crystal	system	theory	remark	Ea,app (from the gas-phase reactant) [eV]
chd* → cyclo[CH2CHCHCHCHCH]* + H* on the (110) facet of Mo precovered with 10.7 O per square nanometre	1.12 nm² cell, chd: 1,3-cyclohexadiene	RPBE//rev-vdW-DF2	the layer has a lower arrangement that the search missed; the layer rearranges into a higher form than its reference, and a lower one may exist; any barrier to entering the layer is left out	0.30
decomposition of surface-bound SiH(CH3)3 to surface-bound Si(CH3)3 and H on Ru(0001) with 11.8 coadsorbed F atoms per nm²	A = 1.02 nm²	rev-vdW-DF2	this method missed its lab check on clean surfaces' barriers; the barrier may be too high, as the path starts above the reactants' lowest state; any barrier to entering the layer is left out	0.19
CH3CH2OH* → CH3CHOH* + H* on Cp-precovered Rh(111) (1.9 Cp/nm²)	A = 1.57 nm²	rev-vdW-DF2	this method missed its lab check on clean surfaces' barriers; any barrier to entering the layer is left out	-0.01
reaction Ir(EtCp)(chd)* → Ir(EtCp)* + chd* on Ir(111) precovered with 5.0 O per nm²	1.61 nm² cell, chd: 1,3-cyclohexadiene	r2SCAN+rVV10//rev-vdW-DF2	the same calculation in rev-vdW-DF2 missed its lab check on clean surfaces' barriers; the path may rise further; any barrier to entering the layer is left out; only an estimate, as no saddle converged	-1.63